Relaxed structures from a DFT study of an O vacancy near the interface of orthorhombic HfO2(100) on amorphous Al2O3

They can include metastable forms and reference structures, such as a clean host or a free molecule. Learned potentials proposed many of the starting structures, and made any amorphous part.

A periodic cell (Al54Hf50O180, charge +1, net moment 1 μB), relaxed in HSE06:
284
Lattice="11.2608 0 0 0.0512 11.2991 0 0 0 24.4026" pbc="T T T"
O 7.101 3.962 0.044
O 6.192 1.595 0.09
O 3.628 8.151 0.121
O 7.506 8.67 0.108
O 4.51 10.722 0.083
O 1.403 3.411 0.153
O 4.687 4.477 0.23
O 8.605 6.105 0.158
O 10.066 10.053 0.365
O 8.949 2.19 0.473
O 11.108 6.471 0.505
O 1.841 10.972 0.511
Hf 6.404 11.077 0.955
Hf 1.91 1.671 1.124
Hf 8.837 4.248 1.138
Hf 4.151 6.368 1.062
Hf 11.07 8.333 1.221
Hf 1.077 5.07 1.417
Hf 9.846 0.63 1.545
Hf 5.527 3.034 1.458
Hf 7.541 7.204 1.505
Hf 3.255 9.704 1.468
O 3.774 1.805 1.815
O 8.156 10.907 1.962
O 10.61 4.035 2.068
O 1.549 8.572 2.071
O 5.917 6.171 2.223
O 9.435 7.911 2.404
O 0.438 1.152 2.477
O 7.301 3.412 2.548
O 2.807 5.635 2.515
O 5.093 10.188 2.457
O 6.054 1.21 2.681
O 3.864 7.972 2.719
O 1.637 3.389 2.759
O 8.348 5.652 2.776
O 10.554 10.241 2.832
O 0.402 6.372 3.106
O 7.099 8.52 3.111
O 2.663 10.889 3.131
O 9.379 1.765 3.208
O 4.885 3.937 3.219
Hf 4.343 0.637 3.712
Hf 8.791 9.627 3.691
Hf 11.117 2.885 3.762
Hf 6.584 5.11 3.845
Hf 2.123 7.401 3.773
Hf 7.538 1.834 4.071
Hf 3.07 4.069 4.107
Hf 9.858 6.339 4.072
Hf 5.324 8.613 4.085
Hf 0.818 10.851 4.094
O 3.173 2.009 4.624
O 0.951 8.815 4.649
O 7.702 11.065 4.626
O 9.971 4.311 4.662
O 5.439 6.576 4.7
O 0.155 1.288 5.109
O 2.41 5.814 5.112
O 9.187 8.08 5.072
O 4.681 10.36 5.103
O 6.912 3.532 5.173
O 5.782 1.295 5.342
O 1.305 3.538 5.377
O 8.066 5.808 5.36
O 3.547 8.089 5.354
O 10.329 10.332 5.401
O 8.798 2.025 5.823
O 4.316 4.28 5.843
O 11.073 6.549 5.813
O 6.589 8.824 5.811
O 2.078 11.049 5.833
Hf 1.937 1.782 6.381
Hf 8.704 4.067 6.394
Hf 4.205 6.336 6.387
Hf 10.955 8.597 6.376
Hf 6.48 10.858 6.369
Hf 9.932 0.607 6.709
Hf 5.467 2.856 6.732
Hf 0.952 5.116 6.713
Hf 7.725 7.385 6.707
Hf 3.244 9.651 6.727
O 3.76 1.694 7.29
O 10.524 3.959 7.298
O 6.045 6.226 7.255
O 1.518 8.543 7.29
O 8.275 10.77 7.304
O 0.455 1.11 7.713
O 2.721 5.642 7.692
O 9.491 7.92 7.747
O 7.237 3.398 7.751
O 5.037 10.161 7.777
O 6.12 1.135 8.005
O 1.603 3.365 8.016
O 8.409 5.639 7.973
O 3.884 7.91 7.966
O 10.606 10.152 7.996
O 0.377 6.25 8.448
O 9.365 1.743 8.479
O 4.888 3.952 8.482
O 7.15 8.47 8.46
O 2.687 10.744 8.493
Hf 4.367 0.564 9.016
Hf 11.061 2.837 9.016
Hf 6.593 5.121 8.993
Hf 2.105 7.348 8.973
Hf 8.819 9.665 9.046
Hf 3.082 3.978 9.342
Hf 9.835 6.355 9.341
Hf 0.821 10.751 9.281
Hf 7.565 1.825 9.407
Hf 5.357 8.53 9.38
O 5.34 6.492 9.821
O 3.173 1.938 9.912
O 0.908 8.745 9.908
O 10.029 4.329 9.997
O 7.677 11.096 9.969
O 2.419 5.705 10.212
O 0.176 1.178 10.273
O 6.967 3.562 10.344
O 9.233 8.082 10.402
O 8.017 5.84 10.535
O 4.707 10.293 10.488
O 3.487 8.026 10.608
O 10.249 10.378 10.603
O 5.703 1.319 10.678
O 1.289 3.444 10.675
O 6.696 8.835 11.025
O 8.829 2.013 11.164
O 4.311 4.213 11.212
O 11.039 6.581 11.179
O 2.068 10.864 11.166
Hf 1.851 1.542 11.479
Hf 8.58 4.13 11.636
Hf 4.056 6.251 11.585
Hf 10.98 8.7 11.623
Hf 6.472 10.805 11.674
Hf 0.767 5.01 11.847
Hf 7.809 7.365 11.949
Hf 9.951 0.596 12.148
Hf 3.355 9.497 12.069
Hf 5.307 2.719 12.178
O 5.863 6.743 12.345
O 10.389 4.088 12.648
O 3.384 1.937 12.709
O 2.314 5.878 12.695
O 8.362 10.626 12.701
O 1.458 8.493 12.762
O 0.38 1.615 12.894
O 7.071 3.385 12.949
O 8.3 5.683 13.111
O 9.605 8.048 13.117
O 11.027 10.295 13.088
O 6.079 0.915 13.175
O 5.16 9.771 13.177
O 3.77 7.661 13.312
O 7.316 8.189 13.841
O 9.387 1.949 13.908
Al 10.925 2.945 13.926
O 1.351 3.838 13.875
Al 5.555 7.758 13.855
O 2.819 10.417 13.852
Al 2.086 7.127 13.986
Al 2.86 2.841 14.139
O 4.4 3.713 14.106
Al 8.603 9.449 14.06
Al 1.162 9.872 14.15
Al 7.888 2.73 14.34
O 0.289 6.346 14.48
Al 7.623 5.745 14.735
Al 10.103 7.315 14.724
Al 6.373 0.326 14.796
O 5.87 6.047 14.816
Al 4.154 9.959 14.948
Al 4.447 5.082 15.154
O 1.615 8.385 15.247
O 2.757 5.754 15.303
O 7.703 10.458 15.272
O 8.062 4.139 15.416
Al 0.984 4.93 15.364
O 5.035 8.443 15.423
O 9.97 9.004 15.388
O 6.979 1.798 15.47
O 2.308 2.081 15.522
O 10.78 3.845 15.589
O 0.757 10.928 15.603
O 4.983 0.001 15.764
O 8.821 6.632 15.784
Al 1.656 0.876 16.494
O 3.204 9.966 16.523
Al 9.346 3.938 16.642
Al 10.938 9.94 16.552
O 4.455 4.854 16.927
Al 2.221 8.622 16.885
Al 5.246 7.826 17.049
Al 8.115 10.248 16.971
Al 7.303 1.991 17.158
O 1.216 5.241 17.195
O 9.047 2.301 17.287
Al 2.956 5.65 17.447
O 9.74 10.86 17.414
Al 4.347 11 17.45
O 6.537 6.559 17.453
O 3.427 7.391 17.48
O 7.218 0.314 17.739
Al 8.516 6.76 17.689
O 0.727 9.138 17.746
O 2.831 0.718 17.837
O 0.466 1.334 17.75
O 5.403 9.374 17.85
O 6.428 3.215 17.894
Al 5.941 4.849 17.898
O 8.922 5.021 17.981
Al 10.057 1.167 18.241
O 10.3 7.113 18.264
Al 0.282 5.864 18.559
O 5.018 0.152 19.068
Al 1.66 1.115 19.147
O 3.158 5.401 19.28
O 1.367 7.072 19.275
Al 0.083 8.346 19.261
Al 6.925 0.121 19.466
Al 5.035 9.331 19.564
O 1.702 2.884 19.696
O 5.855 4.96 19.657
O 7.989 6.816 19.664
O 10.189 2.163 19.76
O 10.864 4.779 19.757
O 5.012 7.539 19.817
O 3.239 9.19 19.789
O 8.805 0.229 19.931
Al 3.126 7.266 19.893
Al 9.046 5.142 19.956
O 0.557 11.131 19.952
O 9.825 8.898 20.11
Al 3.08 3.906 20.209
O 6.803 1.641 20.335
O 4.458 2.835 20.279
O 8.105 3.723 20.309
Al 6.309 6.489 20.31
Al 4.432 1.084 20.445
Al 0.126 3.235 20.395
O 6.503 9.984 20.354
O 2.748 0.579 20.505
Al 6.269 3.393 20.46
Al 8.595 2.016 20.616
Al 10.237 10.578 20.64
Al 2.07 10.218 20.722
O 0.875 8.866 20.932
Al 8.911 7.701 21.133
O 9.302 5.999 21.546
O 3.067 7.162 21.796
O 5.002 0.301 21.948
O 2.543 4.305 21.903
O 6.41 6.255 22.041
O 7.744 8.689 22.033
O 0.248 2.781 22.096
Al 6.334 10.271 22.104
O 6.215 3.514 22.267
O 8.728 2.068 22.379
O 0.498 6.347 22.402
Al 0.3 8.104 22.399
O 2.792 10.074 22.391
O 10.295 10.546 22.383
O 5.303 8.871 22.526
Al 2.147 5.891 22.648
Al 3.612 8.551 22.817
Al 1.819 2.993 22.896
O 9.856 7.977 22.878
Al 3.649 0.152 23.106
Al 6.589 7.758 23.098
Al 10.039 6.004 23.293
O 2.755 1.62 23.386
Al 7.287 2.489 23.386
Al 10.17 2.485 23.4
Al 6.039 4.974 23.387
Al 8.828 9.562 23.401
O 7.431 10.852 23.384
O 10.016 4.231 23.763
O 0.844 8.922 23.818
Al 0.285 10.664 23.799
O 11.127 1.119 24.212
O 5.902 6.662 24.301
O 2.438 5.83 24.36

A periodic cell (Al54Hf50O180, charge +1, net moment 1 μB), relaxed in HSE06:
284
Lattice="11.2608 0 0 0.0512 11.2991 0 0 0 24.4026" pbc="T T T"
O 7.103 3.964 0.028
O 6.185 1.596 0.091
O 3.622 8.15 0.109
O 7.513 8.66 0.098
O 4.509 10.721 0.071
O 1.407 3.406 0.154
O 4.687 4.475 0.229
O 8.612 6.103 0.163
O 10.065 10.046 0.366
O 8.956 2.19 0.484
O 11.118 6.47 0.493
O 1.85 10.97 0.492
Hf 6.4 11.08 0.956
Hf 1.91 1.666 1.121
Hf 8.835 4.245 1.14
Hf 4.151 6.368 1.053
Hf 11.07 8.327 1.213
Hf 1.08 5.069 1.408
Hf 9.845 0.626 1.548
Hf 5.522 3.036 1.46
Hf 7.543 7.203 1.501
Hf 3.257 9.701 1.461
O 3.774 1.806 1.809
O 8.152 10.906 1.959
O 10.612 4.043 2.068
O 1.547 8.578 2.066
O 5.916 6.172 2.219
O 9.437 7.912 2.4
O 0.439 1.152 2.472
O 7.298 3.414 2.544
O 2.806 5.638 2.505
O 5.093 10.19 2.451
O 6.053 1.211 2.684
O 3.862 7.975 2.717
O 1.638 3.391 2.759
O 8.347 5.654 2.779
O 10.55 10.246 2.84
O 0.402 6.379 3.099
O 7.098 8.52 3.109
O 2.663 10.893 3.124
O 9.38 1.768 3.21
O 4.884 3.94 3.219
Hf 4.342 0.636 3.714
Hf 8.789 9.625 3.693
Hf 11.118 2.887 3.761
Hf 6.583 5.113 3.845
Hf 2.122 7.404 3.771
Hf 7.54 1.835 4.073
Hf 3.07 4.071 4.107
Hf 9.86 6.34 4.072
Hf 5.325 8.612 4.086
Hf 0.82 10.851 4.097
O 3.177 2.012 4.624
O 7.708 11.067 4.63
O 9.974 4.313 4.663
O 5.438 6.578 4.699
O 0.956 8.816 4.652
O 0.16 1.289 5.105
O 2.413 5.817 5.109
O 9.19 8.082 5.071
O 4.685 10.36 5.102
O 6.914 3.534 5.17
O 5.786 1.296 5.347
O 1.308 3.54 5.378
O 8.067 5.811 5.363
O 3.549 8.092 5.361
O 10.336 10.333 5.412
O 8.801 2.027 5.825
O 4.317 4.283 5.845
O 11.078 6.552 5.812
O 6.592 8.825 5.813
O 2.086 11.051 5.834
Hf 1.94 1.783 6.383
Hf 8.706 4.07 6.396
Hf 4.206 6.338 6.391
Hf 10.957 8.597 6.381
Hf 6.483 10.859 6.374
Hf 9.932 0.609 6.714
Hf 5.468 2.857 6.736
Hf 0.955 5.119 6.716
Hf 7.726 7.387 6.713
Hf 3.246 9.654 6.734
O 3.763 1.695 7.295
O 10.528 3.963 7.298
O 6.045 6.23 7.258
O 1.518 8.553 7.301
O 8.276 10.771 7.313
O 0.456 1.112 7.706
O 7.237 3.402 7.749
O 2.723 5.649 7.695
O 9.492 7.923 7.749
O 5.039 10.165 7.784
O 6.124 1.136 8.012
O 1.608 3.368 8.019
O 8.411 5.643 7.975
O 3.884 7.916 7.979
O 10.605 10.154 8.011
O 9.367 1.746 8.482
O 4.889 3.955 8.486
O 0.381 6.257 8.451
O 7.149 8.472 8.47
O 2.69 10.748 8.505
Hf 4.372 0.566 9.025
Hf 11.065 2.838 9.017
Hf 6.596 5.123 8.996
Hf 2.107 7.353 8.984
Hf 8.821 9.662 9.058
Hf 3.085 3.98 9.348
Hf 9.84 6.354 9.348
Hf 0.824 10.743 9.288
Hf 7.571 1.823 9.414
Hf 5.357 8.533 9.396
O 5.34 6.496 9.826
O 3.18 1.942 9.92
O 0.913 8.747 9.926
O 10.024 4.326 9.992
O 7.684 11.095 9.988
O 2.424 5.709 10.219
O 0.189 1.173 10.261
O 6.974 3.562 10.34
O 9.241 8.08 10.405
O 8.019 5.84 10.538
O 4.714 10.297 10.511
O 3.489 8.041 10.635
O 10.244 10.378 10.627
O 5.708 1.321 10.68
O 1.29 3.448 10.675
O 6.707 8.837 11.042
O 8.832 2.005 11.173
O 4.311 4.215 11.224
O 11.05 6.583 11.183
O 2.077 10.858 11.195
Hf 1.845 1.538 11.474
Hf 8.58 4.124 11.637
Hf 4.061 6.259 11.594
Hf 10.986 8.703 11.643
Hf 6.474 10.805 11.683
Hf 0.787 5.018 11.854
Hf 7.816 7.357 11.956
Hf 3.362 9.502 12.119
Hf 9.945 0.586 12.184
Hf 5.298 2.71 12.184
O 5.864 6.747 12.351
O 10.389 4.103 12.641
O 3.37 1.933 12.715
O 2.327 5.903 12.704
O 1.455 8.496 12.819
O 8.352 10.634 12.779
O 0.378 1.629 12.891
O 7.063 3.371 12.95
O 8.29 5.662 13.112
O 9.6 8.034 13.101
O 11.052 10.307 13.098
O 6.061 0.911 13.174
O 5.178 9.773 13.216
O 3.782 7.672 13.33
O 1.341 3.884 13.838
O 9.394 1.953 13.911
Al 10.924 2.962 13.915
Al 5.559 7.759 13.866
O 7.323 8.149 13.861
O 2.824 10.405 13.933
Al 2.11 7.134 14.027
Al 2.826 2.858 14.117
O 4.386 3.688 14.125
Al 8.572 9.43 14.123
Al 1.153 9.856 14.205
Al 7.882 2.711 14.339
O 0.324 6.373 14.507
Al 7.624 5.724 14.742
Al 10.107 7.298 14.702
Al 6.356 0.281 14.782
O 5.865 6.037 14.816
Al 4.145 9.93 15.034
Al 4.451 5.064 15.159
O 2.773 5.75 15.316
O 1.724 8.401 15.315
O 10.004 8.983 15.342
O 7.585 10.348 15.348
O 8.047 4.11 15.43
Al 0.988 4.931 15.371
O 6.994 1.744 15.452
O 2.145 2.131 15.468
O 5.048 8.431 15.451
O 10.781 3.84 15.586
O 4.919 0.082 15.749
O 0.71 10.908 15.654
O 8.853 6.59 15.758
Al 1.452 0.983 16.474
Al 10.839 9.927 16.597
Al 9.346 3.91 16.653
O 3.347 9.931 16.727
O 4.455 4.806 16.924
Al 5.373 7.758 17.042
Al 2.254 8.632 16.985
Al 7.296 1.951 17.14
Al 7.797 10.03 17.099
O 1.238 5.216 17.196
O 9.022 2.275 17.302
Al 4.145 0.023 17.375
Al 2.979 5.645 17.444
O 6.584 6.437 17.413
O 3.512 7.38 17.512
O 9.567 10.737 17.458
Al 8.542 6.767 17.665
O 7.171 0.31 17.771
O 2.709 0.922 17.761
O 0.316 1.282 17.785
O 0.713 9.165 17.762
O 6.023 9.209 17.822
O 6.389 3.14 17.902
Al 5.945 4.787 17.89
O 8.949 5.011 17.98
Al 9.911 1.062 18.296
O 10.328 7.095 18.27
Al 0.309 5.852 18.556
O 4.933 0.044 18.981
Al 1.563 1.127 19.153
O 1.412 7.085 19.215
O 3.165 5.381 19.275
Al 0.086 8.33 19.251
Al 5.123 9.362 19.405
Al 6.991 0.132 19.492
O 5.835 4.944 19.646
O 1.664 2.88 19.698
O 7.998 6.793 19.668
O 3.289 9.187 19.703
O 10.159 2.176 19.778
O 10.872 4.795 19.77
Al 3.18 7.272 19.842
O 5.061 7.562 19.753
O 8.829 0.24 19.911
Al 9.045 5.146 19.943
O 0.54 11.118 19.966
O 9.832 8.879 20.122
O 4.439 2.79 20.235
Al 3.068 3.883 20.193
O 6.789 1.632 20.343
O 8.076 3.738 20.311
Al 6.316 6.476 20.287
O 2.731 0.554 20.426
Al 4.413 1.036 20.403
Al 0.098 3.244 20.408
O 6.493 10.034 20.363
Al 6.239 3.384 20.454
Al 8.587 2.055 20.636
Al 10.243 10.551 20.65
Al 2.099 10.185 20.674
O 0.897 8.844 20.91
Al 8.912 7.681 21.135
O 9.303 5.981 21.554
O 3.094 7.156 21.761
O 4.971 0.302 21.927
O 2.547 4.292 21.89
O 6.395 6.248 22.024
O 7.744 8.679 22.019
O 0.236 2.782 22.104
Al 6.302 10.276 22.109
O 6.182 3.505 22.26
O 8.711 2.074 22.391
O 0.512 6.346 22.387
Al 0.305 8.099 22.386
O 2.803 10.061 22.351
O 10.277 10.539 22.386
O 5.307 8.866 22.534
Al 2.163 5.891 22.622
Al 3.619 8.54 22.799
Al 1.812 2.995 22.893
O 9.861 7.969 22.874
Al 3.63 0.143 23.101
Al 6.591 7.75 23.085
Al 10.044 5.999 23.291
O 2.74 1.613 23.366
Al 7.261 2.493 23.379
Al 10.163 2.483 23.412
Al 6.029 4.973 23.378
Al 8.82 9.553 23.395
O 7.417 10.847 23.378
O 10.021 4.229 23.769
O 0.846 8.925 23.803
Al 0.278 10.661 23.795
O 11.122 1.112 24.21
O 2.445 5.825 24.339
O 5.903 6.657 24.292

A periodic cell (Al54Hf50O180), relaxed in HSE06:
284
Lattice="11.2608 0 0 0.0512 11.2991 0 0 0 24.4026" pbc="T T T"
O 7.094 3.953 0.033
O 6.181 1.595 0.087
O 3.61 8.154 0.108
O 7.485 8.677 0.112
O 4.492 10.74 0.089
O 1.384 3.402 0.162
O 4.682 4.479 0.234
O 8.594 6.097 0.168
O 10.045 10.052 0.37
O 8.959 2.184 0.499
O 11.092 6.468 0.529
O 1.816 10.96 0.526
Hf 6.4 11.068 0.936
Hf 1.903 1.661 1.121
Hf 8.83 4.237 1.14
Hf 4.135 6.372 1.052
Hf 11.06 8.337 1.218
Hf 1.069 5.068 1.415
Hf 9.843 0.624 1.547
Hf 5.521 3.032 1.458
Hf 7.527 7.197 1.499
Hf 3.247 9.699 1.457
O 3.767 1.808 1.817
O 8.147 10.907 1.965
O 10.602 4.039 2.08
O 1.543 8.561 2.07
O 5.908 6.16 2.224
O 9.429 7.906 2.406
O 0.434 1.151 2.483
O 7.296 3.408 2.547
O 2.804 5.632 2.515
O 5.091 10.182 2.452
O 6.049 1.209 2.68
O 3.861 7.969 2.715
O 1.633 3.39 2.765
O 8.341 5.65 2.781
O 10.554 10.232 2.835
O 0.405 6.363 3.121
O 7.095 8.514 3.111
O 2.663 10.886 3.131
O 9.379 1.76 3.219
O 4.884 3.93 3.224
Hf 4.342 0.635 3.706
Hf 8.786 9.622 3.686
Hf 11.116 2.884 3.763
Hf 6.581 5.109 3.845
Hf 2.122 7.399 3.771
Hf 7.537 1.831 4.068
Hf 3.069 4.069 4.106
Hf 9.856 6.338 4.069
Hf 5.321 8.615 4.08
Hf 0.818 10.852 4.094
O 3.176 2.008 4.624
O 0.958 8.816 4.649
O 7.704 11.064 4.624
O 9.973 4.31 4.666
O 5.439 6.578 4.698
O 0.161 1.29 5.114
O 2.416 5.815 5.117
O 9.191 8.081 5.071
O 4.685 10.361 5.101
O 6.918 3.531 5.172
O 5.786 1.295 5.343
O 1.311 3.539 5.383
O 8.068 5.809 5.359
O 3.552 8.091 5.355
O 10.337 10.334 5.403
O 8.801 2.023 5.825
O 4.322 4.283 5.843
O 11.076 6.549 5.816
O 6.594 8.825 5.805
O 2.083 11.05 5.834
Hf 1.947 1.783 6.383
Hf 8.713 4.069 6.393
Hf 4.214 6.339 6.388
Hf 10.967 8.598 6.377
Hf 6.488 10.859 6.367
Hf 9.943 0.611 6.709
Hf 5.475 2.858 6.732
Hf 0.963 5.122 6.716
Hf 7.736 7.389 6.702
Hf 3.252 9.655 6.728
O 3.768 1.7 7.29
O 10.536 3.961 7.296
O 6.055 6.23 7.251
O 1.531 8.541 7.288
O 8.288 10.77 7.296
O 0.468 1.114 7.717
O 7.247 3.401 7.748
O 2.736 5.644 7.697
O 9.504 7.923 7.742
O 5.047 10.165 7.772
O 6.129 1.139 8.003
O 1.614 3.372 8.026
O 8.423 5.644 7.964
O 3.895 7.915 7.97
O 10.621 10.156 7.995
O 0.396 6.256 8.449
O 7.164 8.474 8.449
O 9.381 1.747 8.475
O 4.9 3.956 8.482
O 2.7 10.753 8.491
Hf 4.381 0.568 9.02
Hf 11.074 2.844 9.02
Hf 6.609 5.128 8.991
Hf 2.125 7.35 8.982
Hf 8.832 9.67 9.045
Hf 9.852 6.357 9.336
Hf 0.834 10.764 9.283
Hf 7.579 1.832 9.403
Hf 3.097 3.988 9.351
Hf 5.375 8.535 9.384
O 5.356 6.494 9.818
O 3.192 1.948 9.918
O 0.943 8.757 9.905
O 10.033 4.331 9.982
O 7.691 11.106 9.951
O 2.444 5.716 10.223
O 0.199 1.192 10.28
O 6.987 3.572 10.337
O 9.266 8.087 10.391
O 8.034 5.852 10.52
O 4.729 10.299 10.475
O 3.517 8.029 10.629
O 10.279 10.383 10.59
O 5.72 1.331 10.679
O 1.309 3.461 10.692
O 6.732 8.845 10.998
O 8.848 2.018 11.149
O 4.337 4.223 11.215
O 11.07 6.58 11.172
O 2.098 10.881 11.17
Hf 1.876 1.556 11.493
Hf 8.598 4.137 11.626
Hf 4.088 6.258 11.602
Hf 11.015 8.706 11.619
Hf 6.491 10.81 11.673
Hf 0.801 5.025 11.88
Hf 7.843 7.383 11.939
Hf 9.973 0.604 12.138
Hf 3.375 9.507 12.086
Hf 5.323 2.724 12.189
O 5.887 6.778 12.335
O 10.408 4.082 12.637
O 8.398 10.624 12.647
O 3.404 1.958 12.731
O 2.362 5.894 12.711
O 1.49 8.492 12.76
O 0.404 1.615 12.899
O 7.09 3.389 12.941
O 8.318 5.685 13.078
O 9.644 8.049 13.088
O 5.183 9.782 13.142
O 11.055 10.299 13.078
O 6.1 0.922 13.17
O 3.806 7.678 13.39
O 7.364 8.221 13.811
O 9.399 1.934 13.883
Al 10.939 2.941 13.921
O 1.371 3.853 13.87
Al 5.609 7.76 13.87
O 2.844 10.404 13.868
Al 2.105 7.132 14.016
Al 8.646 9.484 14.042
O 4.405 3.761 14.13
Al 2.881 2.867 14.165
Al 1.177 9.874 14.168
Al 7.901 2.711 14.331
O 0.314 6.327 14.435
Al 7.674 5.706 14.715
Al 10.146 7.323 14.693
Al 6.375 0.342 14.803
O 5.928 6.049 14.786
Al 4.186 9.925 14.974
Al 4.472 5.144 15.178
O 7.772 10.548 15.207
O 2.756 5.784 15.338
O 1.578 8.386 15.258
O 8.109 4.116 15.393
Al 0.979 4.927 15.377
O 9.989 9.003 15.359
O 6.94 1.836 15.459
O 2.293 2.092 15.53
O 5.228 8.501 15.452
O 10.796 3.811 15.571
O 0.74 10.929 15.606
O 8.894 6.589 15.722
O 5.04 11.293 15.769
Al 1.612 0.889 16.493
O 3.203 9.932 16.492
Al 9.371 3.896 16.642
Al 10.928 9.928 16.562
O 4.464 4.924 16.938
Al 6.197 8.235 16.922
Al 2.19 8.626 16.916
Al 8.078 10.155 16.935
Al 7.286 1.981 17.151
O 1.166 5.212 17.201
O 9.038 2.266 17.269
Al 2.92 5.664 17.444
O 6.711 6.524 17.407
O 9.704 10.795 17.429
Al 4.313 10.982 17.459
Al 8.585 6.735 17.622
O 7.229 0.298 17.705
O 0.413 1.323 17.747
O 2.767 0.666 17.832
O 3.058 7.378 17.755
O 0.699 9.146 17.781
O 6.451 3.25 17.865
Al 5.957 4.889 17.88
O 5.3 9.395 17.895
O 9.001 5 17.968
O 10.285 7.127 18.22
Al 10.005 1.109 18.251
Al 0.225 5.832 18.576
O 5.015 0.296 18.992
Al 1.612 1.094 19.145
O 3.09 5.347 19.271
Al 0.037 8.325 19.277
Al 6.85 0.121 19.414
O 1.198 6.992 19.475
O 5.84 4.952 19.64
Al 4.974 9.213 19.582
O 1.658 2.853 19.706
O 7.975 6.772 19.712
Al 3.041 7.238 19.73
O 10.145 2.136 19.76
O 10.817 4.75 19.79
O 3.2 9.188 19.826
O 8.768 0.201 19.932
O 4.971 7.476 19.854
Al 9.016 5.128 19.982
O 0.516 11.15 19.963
O 9.781 8.87 20.12
Al 3.032 3.886 20.211
O 6.781 1.631 20.335
O 4.427 2.841 20.293
O 8.075 3.708 20.316
Al 6.286 6.461 20.329
O 6.403 9.995 20.328
Al 4.405 1.09 20.424
Al 0.081 3.204 20.398
Al 6.239 3.384 20.439
O 2.725 0.572 20.498
Al 8.561 1.989 20.616
Al 10.209 10.552 20.644
Al 2.04 10.222 20.733
O 0.808 8.926 20.962
Al 8.876 7.674 21.145
O 9.277 5.976 21.585
O 3.017 7.163 21.787
O 4.976 0.317 21.942
O 2.505 4.288 21.91
O 7.709 8.696 22.023
O 0.212 2.757 22.105
O 6.391 6.251 22.063
Al 6.298 10.276 22.08
O 6.177 3.522 22.257
O 8.693 2.064 22.389
O 0.466 6.334 22.44
Al 0.279 8.088 22.396
O 2.761 10.082 22.408
O 10.239 10.555 22.393
O 5.27 8.879 22.531
Al 2.127 5.89 22.632
Al 3.572 8.536 22.786
Al 1.783 2.984 22.898
O 9.828 7.978 22.885
Al 3.632 0.153 23.098
Al 6.557 7.771 23.098
Al 10.025 5.993 23.3
O 2.726 1.613 23.396
Al 7.234 2.494 23.35
Al 10.141 2.472 23.406
Al 6.025 4.976 23.387
Al 8.809 9.566 23.386
O 7.395 10.848 23.374
O 10.007 4.22 23.779
O 0.815 8.917 23.818
Al 0.258 10.656 23.791
O 11.115 1.108 24.212
O 5.892 6.672 24.315
O 2.426 5.822 24.356
